Calculated properties

The (100) surface of Tl2TiO3 (Pnma) (12.6 Å film) was studied in DFT (PBEsol), where its EA equals 3.12 eV.
a (0 1 0)-oriented ordered Sn₀.₅Ge₀.₂₅Si₀.₂₅ surface (Ama2, No. 40) (slab thickness 12.1 Å, H-passivated) was studied in DFT (PBEsol), where its EA equals 4.18 eV.
a (0 1 0)-oriented H1 La2 Li1 O3 surface (Immm, No. 71) (9.3 Å thick film) was studied in BLYP, where its EA equals 1.53 eV.
Within r2SCAN meta-GGA, a two-dimensional structure of ordered PdSe₀.₅S₁.₅ (Pc, No. 7) (2-layer-thick film) is found to have an EA of 4.69 eV.